First-principles data

1. ScAlGe, (100) film, about 8 Å thick (on the ordered crystal's own axes), with Tl for the outermost Al: PBEsol work function Φ 3.21 eV
2. AgCu2 (space group I4/mmm), (1 1 0) face, 9.6 Å slab: r2SCAN+SOC work function Φ 4.33 eV
3. MgNi2P2 (space group I4/mmm), (1 0 0) face, 5.7 Å slab: PBEsol work function Φ 4.53 eV
4. Pd2AgGa (space group P4/mmm), (1 1 0) face, 8.2 Å slab: HSE12s (remark: doubtful) work function Φ 4.55 eV
5. MoPt3Pd3, thin (0001)-oriented layer, ca. 9 Å thick, in the ordered crystal's own setting, outermost Pd sites occupied by Au: BEEF-vdW work function Φ 5.41 eV
6. Ir3Co (space group Imm2), (1 0 0) face, 5.4 Å slab: HSE12s (remark: doubtful) work function Φ 4.92 eV
7. Nb2TiSe6, Cl substituting for Se (next to 1 Nb and 2 Ti) in a sheet, 1 in 18: vdW-DF-C09 work function Φ 5.26 eV
8. Ti4Nb2Mo (space group P-1), (0 0 1) face, 6.0 Å slab: HLE17 work function Φ 4.04 eV
9. Mo5Ir4Rh (space group P4/mmm), (1 1 0) face, 7.7 Å slab: HSE06 work function Φ 4.66 eV
10. CaZnAl (space group Imm2), (100) surface, 6.8 Å film: BLYP work function Φ 2.60 eV
11. Sc3Zr2Co2 (space group C2/m), (001) surface, 14.9 Å film: PBEsol work function Φ 2.78 eV
12. Co2PdNi (space group P-6m2), (11-20) face, 3.8 Å slab: HSE06 (remark: doubtful: the cells may be in different spin or electronic states, so their differences needn't come from the stated change) work function Φ 4.34 eV